Computed values

PdAuRe₂N₄ (P6̄m2, no. 187) by r2SCAN meta-GGA => density 13.30 g/cm³, energy above competing phases -1 meV/atom
Mg4ZnO5 (C2/m) by r2SCAN meta-GGA => density 4.30 g/cm³, energy above competing phases 18 meV/atom, cohesive energy 4.94 eV/atom
YZnAsO (P4/nmm, no. 129) by r2SCAN meta-GGA => density 5.91 g/cm³, energy above competing phases -24 meV/atom, cohesive energy 4.85 eV/atom
NaLi₄Cu₅Te₅ (I4̄, no. 82) by r²SCAN+rVV10 => density 5.82 g/cm³, cohesive energy 3.30 eV/atom
FeTi₃TaO₁₀ (C2/m, no. 12) by r²SCAN+U => density 5.05 g/cm³, energy above competing phases 34 meV/atom
Ba2CaB2N4 (C2/m) by r²SCAN+rVV10 => density 4.29 g/cm³, energy above competing phases 5 meV/atom, cohesive energy 5.59 eV/atom
BaLaHf₂N₄ (P4mm, no. 99) by r2SCAN meta-GGA => density 8.42 g/cm³, energy above competing phases 105 meV/atom, cohesive energy 6.30 eV/atom, states at Fermi level 0.38 per eV per atom
CdFe₁₆Ge₇O₃₂ (Cm, no. 8) by r²SCAN+U => density 5.52 g/cm³, energy above competing phases 19 meV/atom
Ca₂Pd₅O₁₂ (P1̄, no. 2) by r2SCAN meta-GGA => density 5.37 g/cm³, energy above competing phases 54 meV/atom, cohesive energy 4.17 eV/atom
CoRu₂Si₃ (P2₁2₁2₁, no. 19) by r2SCAN meta-GGA => density 7.72 g/cm³, energy above competing phases 29 meV/atom, cohesive energy 5.79 eV/atom, states at Fermi level 0.30 per eV per atom
Y₄As₂S₃ (P3̄m1, no. 164) by r²SCAN+rVV10 => density 4.42 g/cm³, energy above competing phases 128 meV/atom, cohesive energy 5.67 eV/atom
SrCuAs (P2₁3, no. 198) by r2SCAN meta-GGA => density 5.36 g/cm³, cohesive energy 3.67 eV/atom
arsenic telluride (Cm, no. 8) by r²SCAN+rVV10 => density 5.84 g/cm³, energy above competing phases 50 meV/atom, cohesive energy 2.68 eV/atom; vs experimental value: As2Te3 (C2/m): density 6 g/cm³ (300 K), cohesive energy 2.64 eV per atom (heats of formation)
Y₂NiSi₃ (Pmmn, no. 59) by r2SCAN meta-GGA => density 4.93 g/cm³, energy above competing phases 35 meV/atom, cohesive energy 5.35 eV/atom, states at Fermi level 0.44 per eV per atom
Mg₈Hg₃TcTe₁₂ (P1, no. 1) by r²SCANh => density 4.93 g/cm³, energy above competing phases 78 meV/atom
WMoO6 (P3) by r2SCAN meta-GGA => density 5.22 g/cm³, energy above competing phases 11 meV/atom, cohesive energy 6.01 eV/atom
Y₄Ag₂Sb (I4̄2d, no. 122) by r²SCAN+rVV10 => density 6.18 g/cm³, energy above competing phases 129 meV/atom, cohesive energy 4.27 eV/atom, states at Fermi level 0.97 per eV per atom
Ag₂HgGeS₄ (I4̄2m, no. 121) by r2SCAN meta-GGA => density 5.53 g/cm³, energy above competing phases 11 meV/atom, cohesive energy 3.01 eV/atom; vs experimental value: Ag2HgGeS4 (orthorhombic): density 5.629 g/cm³ (calculated from X-ray cell)
Hf3Zr3Ni2 (Amm2) by r2SCAN meta-GGA => density 9.83 g/cm³, energy above competing phases 36 meV/atom, cohesive energy 5.91 eV/atom, states at Fermi level 1.12 per eV per atom
ThTiN2 (Pnma) by r2SCAN meta-GGA => density 9.58 g/cm³, energy above competing phases 58 meV/atom, cohesive energy 6.83 eV/atom, states at Fermi level 0.40 per eV per atom
OsTeS (P2₁3, no. 198) by r²SCAN+rVV10 => density 10.54 g/cm³, energy above competing phases 84 meV/atom, cohesive energy 4.93 eV/atom
In₇GaAl₈As₁₆ (P4̄, no. 81) by r2SCAN meta-GGA => density 4.74 g/cm³, energy above competing phases 6 meV/atom, cohesive energy 3.45 eV/atom
WMo₂GaSi₅ (P1, no. 1) by r2SCAN meta-GGA => density 7.95 g/cm³, energy above competing phases 33 meV/atom, cohesive energy 5.39 eV/atom, states at Fermi level 0.27 per eV per atom
Li₂CuN (P3̄m1, no. 164) by r2SCAN meta-GGA => density 3.56 g/cm³, energy above competing phases 26 meV/atom, cohesive energy 3.30 eV/atom
Na₂MgHfTe₄ (P2/m, no. 10) by r2SCAN meta-GGA => density 5.45 g/cm³, energy above competing phases 23 meV/atom, cohesive energy 3.49 eV/atom
alpha-calcium metasilicate (C2/c, no. 15) by r2SCAN meta-GGA => density 2.92 g/cm³, energy above competing phases 17 meV/atom, cohesive energy 6.30 eV/atom; vs experimental value: CaSiO3 (wollastonite, P-1): density 2.8 g/cm³
Sc₄Si₃ (I4̄3d, no. 220) by r2SCAN meta-GGA => density 3.20 g/cm³, energy above competing phases 63 meV/atom, cohesive energy 5.07 eV/atom, states at Fermi level 0.13 per eV per atom
CaBeO₂ (Cmcm, no. 63) by r2SCAN meta-GGA => density 2.44 g/cm³, cohesive energy 5.90 eV/atom
Na2Co3Fe3Se6 (P3) by r2SCAN meta-GGA => density 5.33 g/cm³, energy above competing phases 86 meV/atom, cohesive energy 3.75 eV/atom
In2CrTe4 (C2) by r2SCAN meta-GGA => density 5.42 g/cm³, energy above competing phases 100 meV/atom, cohesive energy 2.85 eV/atom
Zr25Te48 (P-31m) by r2SCAN meta-GGA => density 5.99 g/cm³, energy above competing phases -3 meV/atom, cohesive energy 4.51 eV/atom, states at Fermi level 0.27 per eV per atom
Ca₇Cu₈NiO₁₆ (Fmm2, no. 42) by r²SCAN+U => density 4.90 g/cm³, energy above competing phases 53 meV/atom